Computed values

DFT (r2SCAN) predicts that Sn on Hf's site next to Ta on Hf's site in monoclinic HfO2 (P21/c) (charge -1, atom: O with 1 Ta at 1.90 Å, 1 Hf at 2.14 Å and 1 Sn at 2.32 Å, 1.9 Å from the defect) has a QTAIM atomic charge of O in the ground state of -1.23 e and a defect-induced change in the Bader charge on oxygen of 0.06 e.